Calculations on Mg4Te3SO16 (No. 215) with HSE (remark: doubtful: it includes the strain energy of another functional's geometry) yield a mixing energy relative to MgSO4 and MgTeO4 in the F-43m structure of 10.23 meV atom⁻¹. With PBEsol+D3, we obtain for Mg2TeSO8 (No. 115) (remark: doubtful: it includes the strain energy of another functional's geometry) a mixing energy relative to MgSO4 and MgTeO4 in the F-43m structure of 11.63 meV atom⁻¹. Calculations on Mg4TeS3O16 (P-43m) with SCAN0 (remark: doubtful: it includes the strain energy of another functional's geometry) yield a mixing energy relative to MgSO4 and MgTeO4 in the F-43m structure of 12.89 meV atom⁻¹.